DFT results

1. Na2TaNbO6 (Fm-3m, no. 225): DFT (PBEsol) (remark: without LO-TO splitting) highest zone-center phonon frequency 954 cm⁻¹
2. SrMnOTe (Cmcm): CHGNet 0.3.0 (machine-learned potential) (remark: doubtful: it relaxed to a cell whose proportions differ from the given one's by over 8%) lowest optical phonon at the zone centre (negative if imaginary) -37.71 cm⁻¹
3. SnWS2Se2 (P3m1, no. 156), constrained to the SnGeS2Se2 lattice: rVV10 elastic constant C33 36.63 GPa, elastic constant C44 11.65 GPa, Poisson's ratio (Hill average) 0.243
4. Ge2C3 (R-3m, no. 166), at 1.5 GPa: rVV10 density of states within about 0.2 eV of the Fermi level 0.166 states/eV per atom
5. TlMgLaMoO6 (F-43m, no. 216): PET-OMat-S+D3(BJ) (machine-learned potential) lowest optical phonon at the zone centre (negative if imaginary) -172.5 cm⁻¹
6. Al8As7Bi (Pmm2, no. 25): DFT (PBEsol) (remark: doubtful) hole mass (harmonic mean over directions) 0.216 m_e
7. Ta2NbC3 (Immm, no. 71), strained +1.8% in shear between [100] and [010]: DFT-LDA density of states within about 0.2 eV of the Fermi level 0.306 states/eV per atom, energy relative to the unstrained cell 1.948 meV/atom, shear stress 3.275 GPa
8. ZrSi6C5Ge2 (R3m, no. 160): PET-OMAD-S (machine-learned potential) formation energy 0.11 eV per atom